The reaction AsH3(g) + CH3* → AsH2* + CH4(g) (exchange with a surface group; the molecule's H atom bonds to the surface group's C atom, and the rest of the molecule stays on the surface) at a surface Ga atom on otherwise bare GaSb(110) (H* on an Sb next to the site, 1.58 nm² cell) was studied in r2SCAN+rVV10, where its Bader charge of the reacting C atom at the transition state equals -0.46 e, its Bader charge of the reacting As atom at the transition state equals 0.30 e and its Bader charge of the reacting H atom at the transition state equals 0.18 e.